Q: What does r²SCAN give for barium lanthanum tantalum oxide (Ba$_2$LaTaO$_6$) (space group #12) (-1% uniaxial strain along [100])?
A: The longest La–X distance (X = first-shell neighbor) is 2.387 Å and the mean transverse normal strain is 0.292 %.

Q: What does GGA-PBEsol give for lanthanum cobalt oxide (LaCoO$_3$) (space group #74) (at 3 GPa)?
A: The longest La–X distance (X = first-shell neighbor) is 2.485 Å and the volume change is -1.528 %.